First-principles data

[HSE06] Zr₄VCN₄(110) slab (space group I4mm), film thickness 9.0 Å: calculated band gap = 0.00 eV
[LDA] Sr2RhCoSi2 (space group P-4m2) (remark: doubtful: it includes the strain energy of another functional's geometry): enthalpy of formation = -0.64 eV per atom
[rVV10] CuSiO3 (space group Pmma), Nb substituting for Si, 25% Nb (remark: not the ground state): total spin magnetic moment of the cell = 3 μB, maximum atom-resolved spin moment = 0.514 μB
[PBEsol+D3] Te3As4 (space group C2/m), neutral As vacancy (site 3 of 4), 42-atom cell: density of states within about 0.4 eV of the Fermi energy = 0.294 states/eV per atom
[HISS] Ti₅Al₂N₃ (space group R3̄m): density of states within about 0.4 eV of the Fermi energy = 0.347 states/eV per atom
[r2SCAN+SOC] Ba2Bi2O7 (space group Imma), Cs substituting for Ba (site 2 of 2), 1 in 8: substitutional energy = 5.34 eV
[HSE06] K2SrBe2F8 (space group R-3m): calculated largest energy gap near the Fermi level = 9.497 eV, calculated energy gap between occupied and unoccupied states = 9.497 eV
[BEEF-vdW] Zr₄C₂NO (space group Cmmm): density of states within about 0.4 eV of the Fermi energy = 0.293 states/eV per atom, arithmetic mean of the Voigt and Reuss shear moduli = 146.8 GPa, E_Hill = 360.4 GPa, VRH Poisson's ratio = 0.227, longitudinal wave speed c_L in a polycrystal = 7.787 km/s, shear sound speed (polycrystalline) = 4.626 km/s
[SevenNet-l3i5 (machine-learned potential)] PdAuCu₃ (space group C2/c): enthalpy of formation = -0.11 eV per atom
[PET-OMat-S+D3(BJ) (machine-learned potential)] Li₅AlS₄ (space group P2₁/m), Ge_Al defect, substituted fraction x = 1/4: substitutional energy = 2.91 eV
[HSE06] Cu₂ZnSiS₃Se(010) slab (space group Cm), film thickness 3.7 Å: calculated smallest direct gap = 3.317 eV
[HSE06] tetragonal scheelite BiVO4 (space group I41/a): calculated largest energy gap near the Fermi level = 3.290 eV, calculated energy gap between occupied and unoccupied states = 3.290 eV
[HSE06] Ba₂BiTaO₆ (space group R3̄), Ga_Bi defect, substituted fraction x = 1/4: a-axis lattice constant = 6.012 Å, unit cell dimension c = 14.66 Å, ⟨d_NN⟩ (dopant site, 6-fold coordination) = 2.210 Å, ΔV_atom/V_atom = -2.551 %
[r2SCAN] YCoF5 (space group C2/c): a-axis lattice constant = 8.956 Å, unit-cell edge length b = 6.666 Å, unit cell dimension c = 7.492 Å
[LDA] RuCo4Ni3 (space group Pmmm): density of states within about 0.4 eV of the Fermi energy = 1.554 states/eV per atom, spin polarisation near the Fermi level = -23.11 %, maximum atom-resolved spin moment = 1.547 μB
[PBEsol] InGa7P8 (space group Amm2): a-axis lattice constant = 7.774 Å, unit-cell edge length b = 7.771 Å, unit cell dimension c = 10.98 Å